First-principles data

We ran HSE on the nitrogen-zinc pair (N_O–Zn_Sn) in tetragonal rutile SnO2 (charge 0, spin 1/2, about C1 symmetry, nucleus: Sn with 5 O at 2.02 to 2.11 Å and 1 N at 2.16 Å, 2.16 Å from the atom with the most spin) (remark: the isotropic part lacks core polarization) and found that its principal ¹¹⁹Sn hyperfine value (smallest in size) is 292 MHz, its principal ¹¹⁹Sn hyperfine value (middle in size) is 295 MHz and its principal ¹¹⁹Sn hyperfine value (largest in size) is 321 MHz.